Computed values

## bixbyite Sc2O3, Ag at the Sc position, lattice site of multiplicity 8 and Wyckoff letter a, bonded to 6 O, bond lengths averaging 2.12 Å
hybrid DFT (HSE06) results
shortest Ag–O separation, defect charge -1: 2.20 angstrom
distance of the Ag atom from the lattice site, charge -1: 0.00 angstrom
shortest Ag–O separation, defect charge -2: 2.30 angstrom
distance of the Ag atom from the lattice site, charge -2: 0.41 angstrom

## ordered Hf0.5Zr0.5O2 (P-1), Ag at the Zr position, ordered alloy
hybrid DFT (HSE06) results
shortest Ag–O separation, defect charge +1: 1.95 angstrom
distance of the Ag atom from the lattice site, charge +1: 0.64 angstrom
shortest Ag–O separation, defect charge -1: 1.94 angstrom
distance of the Ag atom from the lattice site, charge -1: 0.72 angstrom
shortest Ag–O separation, defect charge -2: 2.06 angstrom
distance of the Ag atom from the lattice site, charge -2: 0.51 angstrom

## alpha-quartz SiO2 (P3221), Ag on Si's site
DFT (r2SCAN) results
shortest Ag–O separation, defect charge +3: 1.92 angstrom
distance of the Ag atom from the lattice site, charge +3: 1.88 angstrom